Simulation summary

formula  case  theory  remark  ¹⁷O quadrupolar coupling constant C_Q [MHz]  quadrupolar asymmetry parameter ηQ
amorphous InGaZnO4  O atom (bonded to 3 In and 1 Ga; 3.65 Å from the defect) at an O vacancy holding one H (charge +1; as H on metal; the missing O was bonded to 2 In and 2 Zn; nearest metals In at 2.0 Å, Zn at 2.2 Å, Zn at 2.2 Å, In at 2.6 Å and Zn at 3.2 Å)  r²SCAN  such values missed their lab check; a learned potential made the glass  -4.31  0.83